First-principles data

Task: estimate the DFT-r2SCAN result for Cd3Zn2Se2Te3 in R3m (shear strain of +2.25% between the [1-100] and [0001] directions).
Answer: hole effective mass (harmonic mean over directions) 0.290 mₑ, E_strained − E_unstrained 0.712 meV/atom and tangential stress 0.343 GPa

Q: What does DFT-HSE06 give for KBi2NbO6 in R3 (remark: doubtful)?
A: The hole effective mass (harmonic mean over directions) is 2.104 mₑ.

Q: What does DFT-r2SCAN give for Rb2KI3Br6 in C2/m (remark: doubtful)?
A: The hole effective mass (harmonic mean over directions) is 1.319 mₑ.

Q: What does DFT-PBEsol give for Sr2Ca2Sb2Se in I4/mmm?
A: The hole effective mass (harmonic mean over directions) is 0.291 mₑ.

Q: What does AM05 give for Rb3KCu2P2 in Pm (remark: doubtful)?
A: The hole effective mass (harmonic mean over directions) is 1.885 mₑ.

Task: estimate the TM result for ScGeNO2 in Imma.
Answer: hole effective mass (harmonic mean over directions) 0.697 mₑ

Q: What does revTPSS give for Al2TaNbO8 in Cm (-3% biaxial strain in the (100) plane) (remark: doubtful)?
A: The hole effective mass (harmonic mean over directions) is 3.311 mₑ.

Task: estimate the DFT-r2SCAN result for Y2Ga4AlBN8 in Amm2.
Answer: hole effective mass (harmonic mean over directions) 1.090 mₑ and median optical transition energy 6.841 eV

Q: What does vdW-DF3-opt2 give for Ga2AlB2N5 in R3m (at 3 GPa)?
A: The hole effective mass (harmonic mean over directions) is 0.712 mₑ.

Q: What does optB88-vdW give for Pb8S5SeTe2 in P2/m (remark: doubtful)?
A: The hole effective mass (harmonic mean over directions) is 0.120 mₑ.

Task: estimate the DFT-r2SCAN result for Ca4SnGeTe6 in C2/m.
Answer: hole effective mass (harmonic mean over directions) 0.306 mₑ

Q: What does DFT (LDA) give for BeHg3S4 in P-43m (external pressure of 1 GPa)?
A: The hole effective mass (harmonic mean over directions) is 0.818 mₑ.

Task: estimate the DFT-r2SCAN result for Mg2GaAl3O8 in R3m (remark: doubtful).
Answer: hole effective mass (harmonic mean over directions) 1.978 mₑ

Q: What does r²SCAN+SOC give for RbHgTlCl6 in P312 (remark: doubtful)?
A: The hole effective mass (harmonic mean over directions) is 4.379 mₑ.

Q: What does PBEsol+D3(BJ) give for GaAlSe2 in P-6m2 (under biaxial strain of -3% in the (0001) plane, other dimensions fixed)?
A: The hole effective mass (harmonic mean over directions) is 0.311 mₑ, the E_strained − E_unstrained is 18.71 meV/atom and the average in-plane stress (tensile positive) is -4.415 GPa.

Task: estimate the mBEEF result for LaYSc2O6 in P4/mmm.
Answer: hole effective mass (harmonic mean over directions) 0.748 mₑ

Task: estimate the r²SCAN+D3(BJ) result for HfSn2SSe5 in P3m1 (-1.5% axial strain in the [1-100] direction).
Answer: hole effective mass (harmonic mean over directions) 0.500 mₑ, E_strained − E_unstrained 2.106 meV/atom and uniaxial stress σ (positive in tension) -1.734 GPa

Task: estimate the rVV10 result for C4H4N2O3 in P-1 (external pressure of 6 GPa).
Answer: hole effective mass (harmonic mean over directions) 2.301 mₑ

Q: What does DFT-r2SCAN give for CuCN in P6mm?
A: The hole effective mass (harmonic mean over directions) is 2.455 mₑ.

Q: What does DFT-HSE06 give for Ca3SnF2 in Cmcm (external pressure of 0.5 GPa) (remark: doubtful)?
A: The hole effective mass (harmonic mean over directions) is 1.591 mₑ.

Q: What does optPBE-vdW give for K2Mg2SbBi in I-4m2 (remark: doubtful)?
A: The hole effective mass (harmonic mean over directions) is 0.257 mₑ.

Q: What does DFT-PBEsol give for Rb2Pt3S4 in Fmmm (ε_biax = -2% in the (001) plane) (remark: doubtful)?
A: The hole effective mass (harmonic mean over directions) is 1.739 mₑ.

Q: What does SOGGA give for Mg8TiSi3Se16 in Pm?
A: The hole effective mass (harmonic mean over directions) is 0.737 mₑ.

Task: estimate the r²SCAN+rVV10 result for OsP4 in C2221.
Answer: hole effective mass (harmonic mean over directions) 0.362 mₑ

Q: What does DFT-HSE06 give for Ga2Te5 in I4/m (+1% axial strain in the [100] direction) (remark: doubtful)?
A: The hole effective mass (harmonic mean over directions) is 0.472 mₑ.

Q: What does HLE16 give for BaBiCuS3 in Cmcm?
A: The hole effective mass (harmonic mean over directions) is 3.348 mₑ.

Task: estimate the r²SCAN+D3(BJ) result for C10H8N2 in P21/c (uniaxial [001] strain of +3%, laterally clamped) (remark: doubtful).
Answer: hole effective mass (harmonic mean over directions) 3.754 mₑ

Q: What does DFT-r2SCAN give for Pb2SnTiO6 in Fm-3m (ε_biax = +1.5% in the (001) plane)?
A: The hole effective mass (harmonic mean over directions) is 0.530 mₑ, the E_strained − E_unstrained is 5.336 meV/atom and the average in-plane stress (tensile positive) is 4.602 GPa.

Q: What does DFT-r2SCAN give for NiAs-type BaO (external pressure of 8 GPa) (remark: doubtful: two programs disagree under PBEsol)?
A: The hole effective mass (harmonic mean over directions) is 1.068 mₑ.

Task: estimate the rVV10 result for Li4H16PN3C4O12 in P1 (remark: doubtful: it relaxed to a cell whose proportions differ from the given one's by over 8%).
Answer: hole effective mass (harmonic mean over directions) 6.907 mₑ

Q: What does rVV10 give for TaNbI6Br2 in C2 (+1.5% uniaxial strain along [010]) (remark: doubtful)?
A: The hole effective mass (harmonic mean over directions) is 0.821 mₑ.

Task: estimate the PBEsol+D3 result for Au3Cu3P2S8 in P1 (remark: doubtful).
Answer: hole effective mass (harmonic mean over directions) 1.251 mₑ